* amorphous InGaZnO₄ cooled from the melt at 270 K/ps, O atom (bonded to 3 In and 1 Ga; 2.61 Å from the defect) at interstitial H (charge +1; as a hydroxyl; nearest metals Ga at 2.4 Å, Zn at 2.6 Å, Ga at 2.6 Å, In at 2.7 Å and In at 2.7 Å): HSE06 on r²SCAN geometries (remark: such values missed their lab check; a learned potential made the glass) ¹⁷O QCC (C_Q) -2.51 MHz